DFT results

When a (101)-oriented Y5RhAu4 surface (space group P4/mmm) (t_film = 10.3 Å) is calculated with vdW-DF (remark: doubtful: it includes the strain energy of another functional's geometry), the surface energy is 1.44 J/m².
When Cd2B2O5 (space group P-1) is calculated with HSE06, the calculated widest gap near the Fermi level is 4.373 eV and the calculated gap between filled and empty levels is 4.373 eV.
When MnRhTe (space group F-43m) is calculated with HSEsol, the density of states within about 0.2 eV of the Fermi level is 0.329 states/eV per atom, the spin polarisation near the Fermi level is 51.15 % and the largest spin moment on one atom is 4.303 μB.
We ran r2SCAN on TiIr2RhAl4 (space group R-3m) (remark: not the ground state) and found that its lattice constant a is 4.286 Å, its lattice constant c is 21.00 Å, its density is 9.590 g/cm³, its mean distance to the nearest neighbour is 2.577 Å and its shortest distance between two atoms is 2.536 Å.